Calculated properties

- GaAl₆P₃As₄ (#12), Al-site Zn (ZnAl) (next to 5 As and 1 P), 1 in 18: hybrid DFT (HSE06) N(E) within ~0.4 eV of E_F 0.309 states/eV per atom
- Zr₃NbSi₄C₈ (#6), C-site P (PC) (site 1 of 8), 1 in 16: DFT (r2SCAN) N(E) within ~0.4 eV of E_F 0.260 states/eV per atom
- CuAuSn (#216): DFT (r2SCAN) N(E) within ~0.4 eV of E_F 0.336 states/eV per atom
- SmRh (Pm-3m): DFT (PBEsol) N(E) within ~0.4 eV of E_F 4.313 states/eV per atom, spin polarisation near the Fermi level 87.83 %, Hill-averaged shear modulus G_H 14.26 GPa, VRH Young's modulus 40.76 GPa, elastic modulus C11 107.3 GPa, elastic modulus C12 90.71 GPa